DFT results

(001)-oriented polar orthorhombic Hf$_{0.5}$Zr$_{0.5}$O$_{2}$ (space group Pca2_1) between short-circuited (110)-oriented molybdenum electrodes (film 8 cation planes thick, ordered alloying, bcc Mo at the film's in-plane lattice constant, sharp monodomain, cubic fluorite reference for P, Ru monolayer substituting the top electrode's film-side first plane) was studied in PBEsol on r²SCAN+rVV10 geometries (remark: not checked against measurements; an electrode reconstructed), where its difference between the polarities in the two interfaces' mean electron barrier (polarized up minus down) equals 0.45 eV and its energy difference between the polarities (polarized up minus down) equals -0.73 J/m². a short-circuited Rh(001)/PbZr$_{0.5}$Ti$_{0.5}$O$_{3}$(001)/Rh(001) capacitor with a tetragonal P4mm film (16 cation planes thick, ending in (Zr,Ti)O2 below and PbO above, ordered alloy, fcc Rh strained to fit the film, single domain) was studied in TASK on r²SCAN+rVV10 geometries (remark: not checked against measurements; the electrode is strained by up to 6.0%; an interface reacted), where its difference between the polarities in the two interfaces' mean electron barrier (polarized up minus down) equals 0.47 eV.